{"compound": "Ba6 Cd2 Ni1", "space_group": "I4/m", "method": "DFT-r2SCAN", "magnetic moment per atom [μB/atom]": 0.1}
{"compound": "Zr3Si2", "space_group": "P4/mbm", "method": "DFT-r2SCAN", "magnetic moment per atom [μB/atom]": 0.0}
{"compound": "F6 K1 Tc1", "space_group": "R-3", "method": "DFT-r2SCAN", "magnetic moment per atom [μB/atom]": 0.2}
{"compound": "Cl1 I1 Pb1", "space_group": "Pnma", "method": "r2SCAN+rVV10", "magnetic moment per atom [μB/atom]": 0.0}
{"compound": "CsCu2VSe4", "space_group": "Ama2", "method": "DFT-PBE", "magnetic moment per atom [μB/atom]": 0.0}
{"compound": "Br2 N1 V1", "space_group": "C2/m", "method": "HSE06+D3", "magnetic moment per atom [μB/atom]": 0.0}
{"compound": "F8 Mn1 Ni1", "space_group": "Imm2", "method": "r2SCAN+U", "remark": "the magnetic order is undecided", "magnetic moment per atom [μB/atom]": 0.3}
{"compound": "Mg1 N2 Zr1", "space_group": "I41/amd", "method": "DFT-PBE", "magnetic moment per atom [μB/atom]": 0.0}
{"compound": "Au1 Sc1 Se2", "space_group": "R-3m", "method": "r2SCAN+rVV10", "magnetic moment per atom [μB/atom]": 0.0}
{"compound": "Ni3 S2", "space_group": "Cmcm", "method": "DFT-r2SCAN", "magnetic moment per atom [μB/atom]": 0.0}
{"compound": "MgZr5", "space_group": "R3m", "method": "DFT-r2SCAN", "magnetic moment per atom [μB/atom]": 0.0}
{"compound": "Ho1 Li1 P2 S6", "space_group": "P-31c", "method": "r2SCAN+rVV10", "remark": "4f moments left out", "magnetic moment per atom [μB/atom]": 0.0}
{"compound": "Cs2HfF6", "space_group": "Fm-3m", "method": "HSEsol", "magnetic moment per atom [μB/atom]": 0.0}
{"compound": "Ca3 F4 Mn2 N2", "space_group": "R-3m", "method": "DFT-r2SCAN", "magnetic moment per atom [μB/atom]": 0.0}
{"compound": "Al1 Li1 Pt1 Zr1", "space_group": "F-43m", "method": "DFT-r2SCAN", "magnetic moment per atom [μB/atom]": 0.0}
{"compound": "Ge2 K1 N3", "space_group": "Cmc21", "method": "DFT-r2SCAN", "magnetic moment per atom [μB/atom]": 0.0}
{"compound": "Au2 Mn2 Ni1", "space_group": "I4/mmm", "method": "DFT-r2SCAN", "magnetic moment per atom [μB/atom]": 0.0}
{"compound": "As1 F3", "space_group": "Pnma", "method": "PBE+D3", "magnetic moment per atom [μB/atom]": 0.0}
{"compound": "Cs3 Pb3 Sr1 Tl1", "space_group": "C2/m", "method": "DFT-r2SCAN", "magnetic moment per atom [μB/atom]": 0.0}
{"compound": "Li1 Mn1 Ni1 Sn1", "space_group": "F-43m", "method": "DFT-r2SCAN", "magnetic moment per atom [μB/atom]": 1.0}
{"compound": "1T-Ta2CS2", "method": "r2SCAN+rVV10", "magnetic moment per atom [μB/atom]": 0.0}
{"compound": "Cs2RbYF6", "space_group": "C2/c", "method": "DFT-r2SCAN", "magnetic moment per atom [μB/atom]": 0.0}
{"compound": "K5 Rb1 S3", "space_group": "I-4m2", "method": "r2SCAN+rVV10", "magnetic moment per atom [μB/atom]": 0.0}
{"compound": "PdF3", "space_group": "P42nm", "method": "DFT-r2SCAN", "magnetic moment per atom [μB/atom]": 0.0, "experiment": "PdF3 (LiSbF6 type, R-3): saturation moment per atom 0.225 μB (4.2 K, magnetization vs 1/H)"}
{"compound": "As1 La1 Sb1", "space_group": "Cmce", "method": "r2SCAN+rVV10", "magnetic moment per atom [μB/atom]": 0.0}
{"compound": "Ca1 F1 Na3 O8 S2", "space_group": "Fmm2", "method": "DFT-PBEsol", "magnetic moment per atom [μB/atom]": 0.0}
{"compound": "Cl5 Fe1 Tl3", "space_group": "I422", "method": "r2SCAN+U+rVV10", "magnetic moment per atom [μB/atom]": 0.0}
{"compound": "Ca2 Fe1 O6 Ti1", "space_group": "P21/c", "method": "r2SCAN+U", "magnetic moment per atom [μB/atom]": 0.0}
{"compound": "Cu1 Ni1 Rh1 Sn1", "space_group": "F-43m", "method": "DFT-r2SCAN", "magnetic moment per atom [μB/atom]": 0.0}
{"compound": "In2 Na1 Rb1 Te4", "space_group": "P4/mcc", "method": "r2SCAN+rVV10", "magnetic moment per atom [μB/atom]": 0.0}
{"compound": "Cs2PdS2", "space_group": "Immm", "method": "r2SCAN+rVV10", "magnetic moment per atom [μB/atom]": 0.0}
{"compound": "Cs4 Mo1 O6", "space_group": "C2", "method": "r2SCAN+rVV10", "magnetic moment per atom [μB/atom]": 0.0}